Simulation summary

[r2SCAN] NaBeAs (P-6m2): shear modulus = 31 GPa, Young's modulus = 77 GPa